Computed values

## Al2O3 film on the As-terminated In0.5Ga0.5As(001) substrate, As atom (bonded to 1 Ga at 2.41 Å, 1 Al at 2.56 Å and 1 In at 2.69 Å; 4.2 Å from the defect's centre; 0.6 Å into the In0.5Ga0.5As from the interface) at an As dangling bond (backed by one As, one Ga and one In) with S in place of the As (charge -2; 1.0 Å into the In0.5Ga0.5As from the interface) in a stack
DFT-HSE06 results
remark: one small model of the interface; the alloy is an ordered stand-in; includes a wider rearrangement of the stack
intrinsic-atomic-orbital (IAO) charge of As (ground state): -0.35 e